First-principles data

SnZn₂SiO₆ (No. 146)
functional: DFT (PBEsol)
elastic Debye temperature: 623.6 K

ordered Si₀.₅Sn₀.₅ (No. 186)
functional: DFT (LDA)
elastic Debye temperature: 327.0 K

Sn₂Pb₄S₃Se₃ (No. 8)
functional: DFT (PBEsol)
elastic Debye temperature: 218.2 K

Al₂Ga₃Hf₃ (No. 47), lattice parameters set to Ti₃Ga₃Al₂ values
functional: DFT (r2SCAN)
elastic Debye temperature: 414.9 K

Au₂Ba (No. 191)
functional: DFT (r2SCAN)
elastic Debye temperature: 144.0 K

ordered Sr₀.₅Ca₀.₅S₂ (No. 12)
functional: DFT (r2SCAN)
elastic Debye temperature: 251.1 K

AlIn₅P₄Sb₂ (No. 6)
functional: PET-OMAD-S (machine-learned potential)
elastic Debye temperature: 250.1 K

AgTa (No. 123)
functional: DFT (r2SCAN)
elastic Debye temperature: 244.0 K